Computed values

clean W(110), reaction Hf(NMe2)4 → C8H23HfN4* + H* (by C-H scission; Hf(NMe2)4 = tetrakis(dimethylamido)hafnium) at a full inhibitor layer of benzenethiol (bound by PhSH → C6H5* + S* + ½ H2; 2.0 per nm²), 1.48 nm² of surface per supercell by r²SCAN+rVV10 (remark: an unconfirmed saddle) -> r‡(C–H) for the reacting atoms 1.51 Å, r‡(H–W) for the reacting atoms 2.15 Å, r‡(C–W) for the reacting atoms 3.15 Å
clean Ru(0001), reaction HfCp(NMe2)3 → C11H22HfN3* + H* (by C-H scission; HfCp(NMe2)3 = (cyclopentadienyl)tris(dimethylamido)hafnium) at a full inhibitor layer of trimethylamine (bound by NMe3 → C3H8N* + ½ H2; 3.2 per nm²), less one molecule per cell,, 1.57 nm² of surface per supercell by r²SCAN+rVV10 -> r‡(C–H) for the reacting atoms 1.57 Å, r‡(H–Ru) for the reacting atoms 1.70 Å, r‡(C–Ru) for the reacting atoms 2.40 Å
bare Cu(111), reaction Hf(NMe2)4 → C8H23HfN4* + H* (by C-H scission; Hf(NMe2)4 = tetrakis(dimethylamido)hafnium) at a full inhibitor layer of benzotriazole (bound by benzotriazole → C6H4N3* + ½ H2; 4.7 per nm²), less one molecule per cell,, 1.48 nm² cell by r²SCAN+rVV10 (remark: the inhibitors move aside, over an unknown barrier) -> r‡(C–H) for the reacting atoms 1.73 Å, r‡(H–Cu) for the reacting atoms 2.82 Å, r‡(C–Cu) for the reacting atoms 4.02 Å